rhombohedral NiTa(01-18) (space group R-3m, No. 166) by r²SCAN → WF 4.1 eV
monoclinic ZrHfO(110) (space group P21/c, No. 14) by r²SCAN → WF 3.2 eV
anilite Cu7S4(101) by r²SCAN → WF 5.2 eV
monoclinic Ga5Rh2(11-1) (space group C2/c, No. 15) by r²SCAN → WF 4.2 eV
orthorhombic Ru2YSiC(112) (space group Cmcm, No. 63) by r²SCAN → WF 4.1 eV
monoclinic Bi2Pd2Sr(013) (space group P21/m, No. 11) by r2SCAN+rVV10 → WF 3.9 eV
InNb2C MAX phase(10-12) (space group P63/mmc, No. 194) by r²SCAN → WF 3.6 eV
orthorhombic Hf4ScN5(105) (space group Immm, No. 71) by r²SCAN → WF 2.0 eV